DFT results

formula	case	theory	remark	result
GaAlAs2:Mg (P-4m2, [Mg] = 3.4×10²⁰ cm⁻³, 3.12% of Ga sites)	ordered alloy, periodic array of neutral dopants, at the undoped r2SCAN lattice, no spin-orbit coupling	r²SCAN	not checked against measurements	doped-to-undoped band velocity ratio at the Fermi surface, corrected for supercell band folding 0.94; unfolded-band spectral weight at k_F 93 %; Mg-projected weight of the band at E_F 0.5 %; projected weight of the undoped band on the atom to be replaced, at the Fermi surface 0.4 %
3C-SiC (F-43m) with Se on 3.12% of the C sites (1.5×10²¹ cm⁻³)	periodic array of neutral dopants, at the undoped r2SCAN lattice, no spin-orbit coupling	HSE06 on r2SCAN geometries	not checked against measurements; the mass is rough, as the band is strongly mixed	doped-to-undoped band velocity ratio at the Fermi surface, corrected for supercell band folding 1.05
rutile GeO2 (P42/mnm) with H on 2.08% of the O sites (1.5×10²¹ cm⁻³)	periodic array of neutral dopants, at the undoped r2SCAN lattice, no spin-orbit coupling	HSE06 on r2SCAN geometries	not checked against measurements; the mass is rough, as the band is strongly mixed	doped-to-undoped band velocity ratio at the Fermi surface, corrected for supercell band folding 0.64
MgZnO2 (Pmc21) with Ge on 12.5% of the Mg sites (2.6×10²¹ cm⁻³)	ordered alloy, periodic array of neutral dopants, at the undoped r2SCAN lattice, no spin-orbit coupling	HSE06 on r2SCAN geometries	not checked against measurements; the host is distorted throughout the cell	folding-corrected conduction band slope dE/dk relative to the undoped band's, at the energy one electron per dopant would fill up to 0.77; unfolded conduction-band spectral weight at the Fermi level expected for one electron per dopant 77 %; site-projected CB weight on Ge (at the filling level for 1 electron/dopant) 8.0 %; fraction of the conduction band on the replaced host atom prior to doping, at the filling level for one electron per dopant 1.1 %
InP (F-43m) at a substitutional Hg doping level of 6.1×10²⁰ cm⁻³ (In-site dopant fraction x = 3.12%)	periodic array of neutral dopants, at the undoped r2SCAN+rVV10 lattice, no spin-orbit coupling	HSE06 on r2SCAN geometries	not checked against measurements	doped-to-undoped band velocity ratio at the Fermi surface, corrected for supercell band folding 1; unfolded-band spectral weight at k_F 87 %; Hg-projected weight of the band at E_F 4.5 %; projected weight of the undoped band on the atom to be replaced, at the Fermi surface 0.8 %
4H-SiC (P63mc) with Pb on 6.25% of the C sites (3.0×10²¹ cm⁻³)	periodic array of neutral dopants, site beside 4 Si (hexagonal), at the undoped r2SCAN lattice, site symmetry 3m, no spin-orbit coupling	r²SCAN	not checked against measurements; the structure may be peculiar to so small a cell; another form is close in energy, and other methods may prefer it; the doped cell is a semimetal	folding-corrected conduction band slope dE/dk relative to the undoped band's, at the energy one electron per dopant would fill up to 0.92; unfolded conduction-band spectral weight at the Fermi level expected for one electron per dopant 72 %; site-projected CB weight on Pb (at the filling level for 1 electron/dopant) 5.5 %; fraction of the conduction band on the replaced host atom prior to doping, at the filling level for one electron per dopant 1.5 %
Y-substituted R3m InGaZnO4 (Zn-site fraction 6.25%, dopant density 7.7×10²⁰ cm⁻³)	crystal with Ga and Zn in separate layers, periodic array of neutral dopants, at the undoped r2SCAN lattice, no spin-orbit coupling	LAK on r2SCAN geometries	not checked against measurements	doped-to-undoped band velocity ratio at the Fermi surface, corrected for supercell band folding 0.99; unfolded-band spectral weight at k_F 98 %; Y-projected weight of the band at E_F 0.7 %; projected weight of the undoped band on the atom to be replaced, at the Fermi surface 0.5 %
4H-SiC (P63mc) with Cd on 2.78% of the C sites (1.3×10²¹ cm⁻³)	periodic array of neutral dopants, site beside 4 Si (hexagonal), at the undoped r2SCAN lattice, site symmetry 3m, no spin-orbit coupling	r²SCAN	not checked against measurements; another form is close in energy, and other methods may prefer it	v_VB/v_VB,0 after unfolding, at the one-hole-per-dopant energy 0.91; Bloch spectral weight retained by the unfolded valence band at the level corresponding to one hole per dopant 77 %; percentage of valence-band character on Cd at the hole Fermi level for one hole per dopant 0.3 %; fraction of undoped valence-band states on the atom that the dopant replaces, at E_F for one hole per dopant 2.1 %
P63mc phase of ZnO incorporating 2.6×10²¹ Bi atoms per cm³ in place of 6.25% of its Zn atoms	periodic array of neutral dopants, at the undoped r2SCAN lattice, no spin-orbit coupling	HSE06 on r2SCAN geometries	not checked against measurements; the mass is rough, as the band is strongly mixed	doped-to-undoped band velocity ratio at the Fermi surface, corrected for supercell band folding 0.81
crystalline GaP (F-43m) containing 6.25 S_P impurities per hundred P sites (1.5×10²¹ cm⁻³)	periodic array of neutral dopants, at the undoped r2SCAN lattice, no spin-orbit coupling	HSE06 on r2SCAN geometries	not checked against measurements	doped-to-undoped band velocity ratio at the Fermi surface, corrected for supercell band folding 0.99; unfolded-band spectral weight at k_F 86 %; S-projected weight of the band at E_F 5.2 %; projected weight of the undoped band on the atom to be replaced, at the Fermi surface 2.4 %
La-substituted R3m InGaZnO4 (Ga-site fraction 6.25%, dopant density 7.7×10²⁰ cm⁻³)	crystal with Ga and Zn in separate layers, periodic array of neutral dopants, at the undoped r2SCAN lattice, no spin-orbit coupling	LAK on r2SCAN geometries	not checked against measurements	folding-corrected conduction band slope dE/dk relative to the undoped band's, at the energy one electron per dopant would fill up to 0.98; unfolded conduction-band spectral weight at the Fermi level expected for one electron per dopant 95 %; site-projected CB weight on La (at the filling level for 1 electron/dopant) 0.9 %; fraction of the conduction band on the replaced host atom prior to doping, at the filling level for one electron per dopant 1.0 %
Hf-substituted R3m InGaZnO4 (In-site fraction 4%, dopant density 4.9×10²⁰ cm⁻³)	crystal with Ga and Zn in separate layers, periodic array of neutral dopants, at the undoped r2SCAN lattice, site symmetry 3m, no spin-orbit coupling	TASK on r2SCAN geometries	not checked against measurements; another form is close in energy, and other methods may prefer it	doped-to-undoped band velocity ratio at the Fermi surface, corrected for supercell band folding 0.99; unfolded-band spectral weight at k_F 99 %; Hf-projected weight of the band at E_F 0.4 %; projected weight of the undoped band on the atom to be replaced, at the Fermi surface 1.1 %